Sn2Si3C2Ge3 (Cm), (010) surface, 7.5 Å film | PBE | γ_surf: 0.73 J m-2
(010) CaSn surface (Cmcm), 11.5 Å thick film | LDA (remark: doubtful: it includes the strain energy of another functional's geometry) | γ_surf: 0.52 J m-2
(0001) rhombohedral elemental bismuth surface (R-3m), 11.6 Å thick film | LDA (remark: doubtful: it includes the strain energy of another functional's geometry) | γ_surf: 0.32 J m-2; vs observed: Bi (phase not stated): mean surface energy = 0.55 J/m² (523 K, approximate value)
(100) rutile titanium(IV) oxide surface, 4.6 Å thick film | optB86b-vdW (remark: doubtful: it includes the strain energy of another functional's geometry) | γ_surf: 0.97 J m-2; vs observed: TiO2 (rutile, P42/mnm): mean surface energy = 2.2 J/m² (surface enthalpy)
(11-20) titanium monoarsenide surface (P63/mmc), 9.0 Å thick film | PET-OMat-S (machine-learned potential) | γ_surf: 1.30 J m-2
CuAl3 (R-3m), (11-20) surface, 7.1 Å film | PBE | γ_surf: 0.96 J m-2
zabuyelite (dilithium carbonate) (C2/c), (001) facet, 8.4 Å thick film | r²SCAN (remark: doubtful: it includes the strain energy of another functional's geometry) | γ_surf: 0.26 J m-2
(100) Al6P3As2Sb surface (C2), 6.0 Å thick film | SevenNet-0 (machine-learned potential) | γ_surf: 0.72 J m-2
Cu3In2AlO6 (C2/m), (100) surface, 15.2 Å film | RPBE (remark: doubtful: it includes the strain energy of another functional's geometry) | γ_surf: 1.03 J m-2
(110) WMoSi4 surface (Cmme), 7.9 Å thick film | rSCAN (remark: doubtful: it includes the strain energy of another functional's geometry) | γ_surf: 2.50 J m-2
FeSi-type RuSi (P213), (001) surface, 9.4 Å film | SCAN (remark: doubtful: it includes the strain energy of another functional's geometry) | γ_surf: 2.36 J m-2
(100) orthorhombic magnesium germanium nitride surface (Pna21), 8.2 Å thick film | LDA | γ_surf: 1.92 J m-2
(10-10) WZ indium monophosphide surface, 14.4 Å thick film | PET-OMAD-S (machine-learned potential) | γ_surf: 0.61 J m-2; vs observed: InP (F-43m): surface energy = 0.86 J/m² (single crystal, (110) face, indentation bend fracture)
(001) rock-salt cadmium(II) selenide surface, 11.5 Å thick film | PBE | γ_surf: 0.20 J m-2
(110) TiRuNiGa surface (P4mm), 6.5 Å thick film | PBEsol | γ_surf: 1.88 J m-2
(11-20) aluminum(III) oxide surface (R-3), 7.2 Å thick film | PBEsol | γ_surf: 1.86 J m-2; vs observed: Al2O3 (phase not stated): mean surface energy = 0.905 J/m² (polycrystal)